Computed values

amorphous indium gallium zinc oxide with an atomic ratio of In:Ga:Zn = 2:3:1, O atom (bonded to 1 In and 2 Ga; to 3 Ga without the defect; 2.80 Å from the defect) at an O vacancy (charge +2; the missing O was bonded to 1 In and 2 Ga; nearest metals Ga at 2.0 Å, In at 2.0 Å, Ga at 3.0 Å, Ga at 3.1 Å and Ga at 3.5 Å); r2SCAN meta-GGA (remark: such values missed their lab check; a learned potential made the glass); quadrupole coupling C_Q of ¹⁷O: 5.67 MHz; field-gradient asymmetry η: 0.38
hexagonal lanthanum(III) oxide (P-3m1, trigonal), Ni substituting for La, N↑ − N↓ equivalent to 5 μB at q = +2 and 4 μB at q = +1; DD-r2SCAN (remark: the same atoms are lower as another defect; the spin is unsure); mass-weighted displacement ΔQ between the charge states (+2/+1): 5.36 amu^½ Å; largest displacement of an atom between the charge states (+2/+1): 0.63 Å
m-ZrO2(001) with 7.5 bridging OH nm⁻², after Br substitution of 7.5 OH nm⁻², reaction OH(surface) + 1/2 Br2(g) → Br(surface) + 1/2 O2(g) + 1/2 H2(g), 1.07 nm^2 surface supercell; r2SCAN+rVV10 (remark: not checked against measurements); mean reaction energy (from zero up to this coverage): 2.05 eV
14.9 F/nm² adsorbed on the initially bare 4H-SiC (11-20) surface, 1.07 nm^2 surface supercell; r2SCAN+rVV10 (remark: a rebuilt layer, which a real surface needn't reach); mean Bader charge (added F bonded to 1 Si): -0.86 e; mean F-Si bond length (added F bonded to 1 Si): 1.581 Å
ferroelectric orthorhombic hafnium dioxide, defect pair of N substituting for O and Sr substituting for Hf, lowest-energy configuration for each charge state; DD-r2SCAN (remark: its two charges lie on unlike sites or axes; not checked against measurements); transition level above valence band (+1/0): 1.98 eV; pressure coefficient of the transition level's height above the valence band (+1/0): -13 meV/GPa; pressure coefficient of the transition level's depth below the conduction band (+1/0): 24 meV/GPa
α-cristobalite SiO2(101) with a single-silanol density of 4.9 nm⁻², band of the Si-O stretch of OH bonded to Si (mixed with the motion of the slab's own bonds; 2 modes per cell) at the reacting site before the step O-HfI3* + NH3 → O-HfI2(NH2)* + HI (earlier: HfI4 binds at O-H and loses I as HI), supercell cross-section 1.6 nm²; rev-vdW-DF2 (remark: not checked against measurements); infrared intensity (per cell, field normal to the surface): 12 km/mol
formation of [TaO(C2O4)(OH)3]²⁻(aq) and H⁺(aq) from [Ta(C2O4)(OH)4]⁻(aq), ligand, in any protonation state: oxalate; r2SCAN-D4/SMD//B3LYP-D4 with 12 explicit outer waters (remark: the same calculation in ωB97M-V/SMD missed its lab check; the method's mean absolute error on like measurements is 2.6 log units); pKa at 25 °C: 7.7
Cd on B's site beside a vacancy of N in free-standing monolayer h-BN; r2SCAN+rVV10 + spin-orbit coupling (remark: the conduction band edge is a weakly bound state; such values missed their lab check); transition level below conduction band (+1/0): 5.71 eV; transition level below conduction band (0/-1): 0.94 eV
wurtzite aluminium nitride, defect pair of Sc substituting for Al and a H interstitial, charge 0, spin 1/2, about Cs symmetry, nucleus: Sc with 1 H at 2.03 Å and 4 N at 2.05 to 2.11 Å, part of the defect, 2.03 Å from the atom with the most spin; HSE06 hybrid DFT (remark: transition-metal guests' couplings missed their lab check; this charge is never the stable one); principal ⁴⁵Sc hyperfine value (smallest in size): 7.42 MHz; principal ⁴⁵Sc hyperfine value (middle in size): -29.0 MHz; principal ⁴⁵Sc hyperfine value (largest in size): -29.4 MHz; core-polarization part of the isotropic ⁴⁵Sc hyperfine coupling: -4.35 MHz
the reaction H2O* + F* → HF* + OH* on Ir(211) precovered with 12.8 F per nm², 1.09 nm² cell; rev-vdW-DF2 (remark: this method missed its lab check on clean surfaces' barriers; the layer rearranges into a higher form than its reference, and a lower one may exist; it binds differently on the clean surface; the clean surface's value is doubtful); energy of the transition state less that on the clean surface, both relative to the gas: 0.46 eV
atomic I adsorbed on Si-terminated tetragonal WSi2(112) precovered with 14.5 F per nm², 1.24 nm² cell; rev-vdW-DF2 (remark: the surface itself rearranges; the layer rearranges into a higher form than its reference, and a lower one may exist; an adsorbed state may be short-lived; the layer has a lower arrangement that the search missed; may include a further rebuilding of the surface); shortest bond from adsorbate I to surface Si: 2.45 Å
Rh (metallic rhodium) (Fm-3m, cubic), cleavage fracture along a (111) sheet of H_i defects, Γ_H = 4.0 nm⁻² (1 per 4 primitive 2D cells), cell charge q = 0, cleavage between atomic planes spaced by 2.19 Å, pre-cleavage state with H in the host; r2SCAN meta-GGA (remark: r2SCAN probably overstates the clean faces' magnetism; estimated from the stress that remains); expansion normal to the sheet: 0.04 Å